Simulation summary

Within DFT-r2SCAN, NiSrPO5 [No. 5] is found to have a net magnetic moment μ of 0.12 μB per atom.

NdFeSi [P4/nmm] (-4.5% biaxial strain in the (001) plane, other dimensions held) was studied in DFT-PBE (remark: doubtful), where its net magnetic moment μ equals 0.96 μB per atom. Experimentally, unstrained NdFeSi (PbFCl type, P4/nmm) has a saturation moment per atom of 0.467 μB.